With DFT-r2SCAN, we obtain for CrBe15O16 (Cm) a volume of 7.2 Å³ per atom. With DFT-r2SCAN, we obtain for Ti2BN (Cmcm) an equilibrium crystal shape (ECS) elongation of 1.03, a flatness of the Wulff polyhedron of 1.027, an area fraction of the dominant facet family in the Wulff shape of 68 %, a Wulff-averaged surface energy of 2.12 J/m² and a formation energy at a particle size of 5 nm of -1.257 eV/atom. With the study of a defect (r²SCAN, against HSE06's band edges), we obtain for a Cl_i center in BiLa3O6 (R-3) a defect formation energy at mid-gap under the most favorable growth conditions of 0.83 eV and an interstitial E_f at E_F = E_g/2 (elemental chemical potential) of -1.05 eV. Calculations on SmTaN2 (Pnma) with DFT-r2SCAN (remark: 4f levels left out) yield a theoretical energy gap of 0.00 eV. With RPBE, we obtain for Ag7Al3 (C2/m) (slab: large) an E_ads(O) from RPBE of -0.819 eV. With DFT-r2SCAN, we obtain for Co8N(331) (Fm-3m) a surface energy of 2.29 J/m². With DFT-r2SCAN, we obtain for In2CdGeAs4 (I-4) a volume of 26.9 Å³ per atom. Calculations on wurtzite ZnO (P63mc) with r²SCAN+U yield a modulus of rigidity (G) of 42 GPa and a tensile modulus of 115 GPa. When it is measured, the shear modulus is 44.2 GPa (zincite, polycrystal, 298 K, 99% dense, ultrasonic interferometry) and the Young's modulus is 122 GPa (hexagonal, 293 K, polycrystal average from single-crystal data).